Calculated properties

DFT (r2SCAN) gives SrY2F8 [C2/m] (-0.5% uniaxial strain along [001]) a strain energy per atom of 0.145 meV/atom and an axial stress under uniaxial loading (tensile positive) of -0.708 GPa.

SevenNet-0 (machine-learned potential) gives CsRb3K2As2 (cesium rubidium potassium arsenide) [P3m1, no. 156] (-2% uniaxial deformation along [0001]) a strain energy per atom of 0.789 meV/atom and an axial stress under uniaxial loading (tensile positive) of -0.300 GPa.

DFT (PBEsol) predicts that m-hafnia (-2.4% uniaxial deformation along [100]) has a strain energy per atom of 4.760 meV/atom and an axial stress under uniaxial loading (tensile positive) of -5.219 GPa.

DFT (PBEsol) gives Fr3CsPt2H4 [Amm2] (-1.5% biaxial strain in the (100) plane) a strain energy per atom of 1.544 meV/atom and a mean biaxial stress (tension positive) of -0.673 GPa.